Simulation summary

| formula | space group | method | remark | result |
|---|---|---|---|---|
| Sr5Ca3Co6Fe2O24 | P1 | r2SCAN+U | - | shortest Co–O bond length 1.78 Å; shortest Fe–O bond length 1.84 Å; shortest Ca–O bond length 2.35 Å; shortest Sr–O bond length 2.45 Å |
| RuFeVGe | F4̄3m | DFT-r2SCAN | - | G-modulus 76.4 GPa; modulus of elasticity 205 GPa; Poisson ratio 0.34; ρ_calc 9.06 g/cc; bulk modulus 212 GPa; A^U 0.91 |
| GaIrV₆ | Pm3̄ | DFT-r2SCAN | - | formation enthalpy -0.41 eV per atom |
| KGeO₅P | Pna2₁ | DFT-r2SCAN | - | E(VB) − E(VB−1) 0.00 eV |
| NpScLiS₄ | Imma | DFT-r2SCAN | - | shortest Li–S bond length 2.50 Å; shortest Sc–S bond length 2.60 Å; shortest Np–S bond length 2.68 Å |
| Hg₂PCl | Pmma | r2SCAN+rVV10 | - | atomic volume 26.6 A^3/atom |
| Ni₁₂CaB₆ | R3̄m | DFT-r2SCAN | metallic, and in good metals electrons carry most of the heat | Pugh's ductility index (B/G) 1.87; longitudinal sound velocity vL 6.85 km/s; shear wave velocity 3.83 km/s; average speed of sound 4.27 km/s; TD 591 K; minimum lattice contribution to the thermal conductivity 1.7 W/(m·K) |
| AuCa₂Te | Cmcm | r2SCAN+rVV10 | - | interband ε2 at 0.5 eV 3.6; interband ε2 at 0.75 eV 2.0; interband ε2 at 1 eV 1.7; interband ε2 at 1.25 eV 2.0; interband ε2 at 1.5 eV 2.3; interband ε2 at 2 eV 3.0 |